Simulation summary

first transition state in the aqueous oxidation of the Si-Si bond of Si(SiH3)(NH2)(OH)-SiH3 (a cluster model of silicon with nitrogen) by HO2⁻, 3 further explicit waters, etchant at 1 mol/L, multistep oxidation; at this point: Si-O forms by B3LYP-D4/C-PCM → Si-Si distance (bond to the leaving group) 2.346 Å, magnitude of the imaginary frequency 82 cm-1, Si-O distance (forming bond) 2.338 Å, angle between the forming bond and the bond to the leaving group 76 degrees
first transition state in the aqueous cleavage of the Si-Si bond of Si(OH)2F-SiH3 (a cluster model of silicon) by water, 3 further explicit waters, in pure water, associative path; at this point: Si-O forms and H transfer by B3LYP-D4/C-PCM → Si-Si distance (bond to the leaving group) 2.353 Å, magnitude of the imaginary frequency 196 cm-1, Si-O distance (forming bond) 1.840 Å, angle between the forming bond and the bond to the leaving group 93 degrees
second intermediate in the aqueous cleavage of the Si-Si bond of Si(SiH3)2(OH)-SiH3 (a cluster model of silicon) by NH2O⁻, 3 further explicit waters, etchant at 1 mol/L, associative path; at this point: with the bond broken and a new group on the center by B3LYP-D4/C-PCM → Si-Si distance (bond to the leaving group) 4.051 Å
intermediate in the aqueous oxidation of the Si-Si bond of SiH3-SiH3 (a cluster model of silicon) by H2O2 with NH3, 3 further explicit waters, etchant at 1 mol/L, its parts already together, multistep oxidation; at this point: adduct by B3LYP-D4/C-PCM → Si-Si distance (bond to the leaving group) 2.360 Å, Si-O distance (new bond) 2.032 Å, angle between the new bond and the bond to the leaving group 84 degrees
first transition state in the aqueous cleavage of the Si-Si bond of Si(SiH3)(OH)2-SiH3 (a cluster model of silicon) by F⁻, 3 further explicit waters, etchant at 1 mol/L, associative path; at this point: Si-F forms by B3LYP-D4/C-PCM → Si-Si distance (bond to the leaving group) 2.338 Å, magnitude of the imaginary frequency 39 cm-1, Si-F distance (forming bond) 2.332 Å, angle between the forming bond and the bond to the leaving group 76 degrees
third transition state in the aqueous cleavage of the Si-Si bond of SiHF-Si on an edge of a ten-atom cage cut from silicon and capped with H, as on a (100) face (a cluster model of silicon) by HF, 3 further explicit waters, etchant at 1 mol/L, associative path; at this point: H transfer by B3LYP-D4/C-PCM → Si-Si distance (bond to the leaving group) 3.670 Å, magnitude of the imaginary frequency 585 cm-1
the first transition state in the aqueous cleavage of the Si-Si bond of SiH2(SiH3)-SiH3 (a cluster model of silicon) by OH⁻ with N(CH3)4⁺, 3 further explicit waters, etchant at 1 mol/L, its parts already together, associative path; at this point: Si-O forms by B3LYP-D4/C-PCM → Si-Si distance (bond to the leaving group) 2.342 Å, magnitude of the imaginary frequency 92 cm-1, Si-O distance (forming bond) 2.234 Å, angle between the forming bond and the bond to the leaving group 83 degrees
the intermediate in the aqueous cleavage of the Si-Si bond of Si(SiH3)3-SiH3 (a cluster model of silicon) by HF2⁻, 3 further explicit waters, etchant at 1 mol/L, associative path; at this point: adduct by B3LYP-D4/C-PCM → Si-Si distance (bond to the leaving group) 2.339 Å, Si-F distance (new bond) 1.995 Å, angle between the new bond and the bond to the leaving group 89 degrees
gas-phase oxidative addition of Si$_{2}$H$_{6}$ to Co(CO)$_{2}$(NO) to form Co(SiH$_{3}$)$_{2}$(CO)$_{2}$(NO) by ωB97X-D3(BJ) (remark: spin-contaminated; the path may end in a higher isomer of the product) → Si-Si distance (broken bond, in the product) 4.58 Å, Si-Si Mayer bond order (broken bond, in the product) 0.03, Co-Si distance (new bond in the product) 2.30 Å, Co-Si Mayer bond order (new bond in the product) 0.76, Hirshfeld charge on the Co in the product -0.08 e
first transition state in the aqueous oxidation of the Si-Si bond of SiH(OH)-Si on an edge of a ten-atom cage cut from silicon and capped with H, as on a (100) face (a cluster model of silicon) by H2O2, 3 further explicit waters, etchant at 1 mol/L, multistep oxidation; at this point: Si-O forms and H transfer by B3LYP-D4/C-PCM → Si-Si distance (bond to the leaving group) 2.354 Å, magnitude of the imaginary frequency 340 cm-1, Si-O distance (forming bond) 2.005 Å, angle between the forming bond and the bond to the leaving group 90 degrees
second transition state in the aqueous cleavage of the Si-Si bond of SiH(GeH3)2-SiH3 (a cluster model of SiGe) by water, 3 further explicit waters, in pure water, direct path with no adduct; at this point: 3 H transfers by B3LYP-D4/C-PCM → Si-Si distance (bond to the leaving group) 4.153 Å, magnitude of the imaginary frequency 480 cm-1
aqueous Si(BH3⁻)(SiH3)(OH)-SiH3, before the bond indicated by the dash is attacked by B3LYP-D4/C-PCM (remark: continuum solvation is poor at so high a charge) → Si-Si distance (bond to the leaving group) 2.366 Å
first intermediate in the aqueous cleavage of the Si-Si bond of SiH2(OH)-Si(SiH3)2GeH3 (a cluster model of SiGe) by HF, 3 further explicit waters, etchant at 1 mol/L, associative path; at this point: adduct by B3LYP-D4/C-PCM → Si-Si distance (bond to the leaving group) 2.365 Å, Si-F distance (new bond) 1.814 Å, angle between the new bond and the bond to the leaving group 90 degrees
TS of the oxidative addition Co(CO)$_{2}$(NO)(g) + Si$_{2}$H$_{6}$(g) → Co(SiH$_{3}$)$_{2}$(CO)$_{2}$(NO)(g), step 1 of the 2-step singlet mechanism by ωB97X-D3(BJ) (remark: spin-contaminated) → Si-Si distance (bond that the reaction breaks) 2.38 Å, Si-Si Mayer bond order (bond that the reaction breaks) 0.82, Co-Si distance (shorter bond that the reaction forms) 2.57 Å, Co-Si Mayer bond order (shorter bond that the reaction forms) 0.32, Co-Si distance (longer bond that the reaction forms) 2.79 Å, Co-Si Mayer bond order (longer bond that the reaction forms) 0.24
third intermediate in the aqueous cleavage of the Si-Si bond of SiH(NH2)2-SiH3 (a cluster model of silicon-rich nitride) by HF2⁻, 3 further explicit waters, etchant at 1 mol/L, associative path; at this point: with the bond broken and a new group on the center by B3LYP-D4/C-PCM → Si-Si distance (bond to the leaving group) 4.459 Å
third transition state in the aqueous cleavage of the Si-Si bond of SiH(OH)-Si on an edge of a ten-atom cage cut from silicon and capped with H, as on a (100) face (a cluster model of silicon) by HF, 3 further explicit waters, etchant at 1 mol/L, associative path; at this point: 2 H transfers by B3LYP-D4/C-PCM → Si-Si distance (bond to the leaving group) 4.204 Å, magnitude of the imaginary frequency 934 cm-1
first intermediate in the aqueous cleavage of the Si-Si bond of Si(SiH3)F2-SiH3 (a cluster model of silicon) by H2F3⁻, 3 further explicit waters, etchant at 1 mol/L, associative path; at this point: adduct by B3LYP-D4/C-PCM → Si-Si distance (bond to the leaving group) 2.355 Å
second transition state in the aqueous cleavage of the Si-Si bond of SiH-Si at a corner of a ten-atom cage cut from silicon and capped with H, as on a (111) face (a cluster model of silicon) by OH⁻, 3 further explicit waters, etchant at 1 mol/L, direct path with no adduct; at this point: H transfer by B3LYP-D4/C-PCM → Si-Si distance (bond to the leaving group) 4.121 Å, magnitude of the imaginary frequency 972 cm-1
intermediate of the gas-phase oxidative addition Mo(CH2CHCH2)Cp(CO) + Si2H6 → Mo(CH2CHCH2)(SiH3)2Cp(CO), singlet spin state, old bonds retained alongside the new by ωB97X-D3(BJ) → Si-Si distance (bond that the reaction breaks) 2.79 Å, Si-Si Mayer bond order (bond that the reaction breaks) 0.21, Mo-Si distance (shorter bond that the reaction forms) 2.53 Å, Mo-Si Mayer bond order (shorter bond that the reaction forms) 0.78, Mo-Si distance (longer bond that the reaction forms) 2.55 Å, Mo-Si Mayer bond order (longer bond that the reaction forms) 0.76
intermediate in the aqueous oxidation of the Si-Si bond of SiH(OSiH3)2-SiH3 (a cluster model of silicon's native oxide) by HO2⁻, 3 further explicit waters, etchant at 1 mol/L, multistep oxidation; at this point: adduct by B3LYP-D4/C-PCM → Si-Si distance (bond to the leaving group) 2.365 Å
intermediate in the aqueous oxidation of the Si-Si bond of Si(SiH3)F2-SiH3 (a cluster model of silicon) by H2O2 with NH3, 3 further explicit waters, etchant at 1 mol/L, its parts already together, multistep oxidation; at this point: adduct by B3LYP-D4/C-PCM → Si-Si distance (bond to the leaving group) 2.369 Å, Si-O distance (new bond) 1.831 Å, angle between the new bond and the bond to the leaving group 87 degrees
first transition state in the aqueous oxidation of the Si-Si bond of SiF-Si at a corner of a ten-atom cage cut from silicon and capped with H, as on a (111) face (a cluster model of silicon) by peracetic acid, 3 further explicit waters, etchant at 1 mol/L, multistep oxidation; at this point: Si-O forms and H transfer by B3LYP-D4/C-PCM → Si-Si distance (bond to the leaving group) 2.411 Å, magnitude of the imaginary frequency 108 cm-1, Si-O distance (forming bond) 2.211 Å, angle between the forming bond and the bond to the leaving group 170 degrees
second transition state in the aqueous cleavage of the Si-Si bond of Si(SiH3)(OH)F-SiH3 (a cluster model of silicon) by F⁻, 3 further explicit waters, etchant at 1 mol/L, associative path; at this point: Si-Si breaks by B3LYP-D4/C-PCM → Si-Si distance (bond to the leaving group) 3.229 Å, magnitude of the imaginary frequency 102 cm-1
the intermediate in the aqueous oxidation of the Si-Si bond of Si(SiH3)2(OH)-SiH3 (a cluster model of silicon) by HO2⁻, 3 further explicit waters, etchant at 1 mol/L, multistep oxidation; at this point: adduct by B3LYP-D4/C-PCM → Si-Si distance (bond to the leaving group) 2.358 Å